[r2SCAN] Ti2NiRuSb2 (I-42d): mean electron effective mass = 1.10 m_e
[r2SCAN] Zr3Ru (Immm): unscreened plasma energy of free electrons = 4.42 eV, least unscreened plasma energy over polarisations = 3.91 eV, lowest plasmon = 10.90 eV, plasmonic quality −ε1/ε2 at 633 nm = 0.04, sunlight absorbed by an opaque piece = 39 %, daylight through a 10 nm film = 18 %
[r2SCAN] CaB9N (R-3m): mean Bader charge (Ca) = 1.47 e, mean Bader charge (B) = 0.09 e, mean Bader charge (N) = -2.24 e
[r2SCAN+rVV10] ordered CuGa0.5Al0.5Te2 (I-42m): shear modulus = 27.3 GPa, Young's modulus = 70.8 GPa, Poisson ratio = 0.30, density = 5.65 g/cm³, hydrostatic bulk modulus = 58.6 GPa, universal anisotropy index = 0.74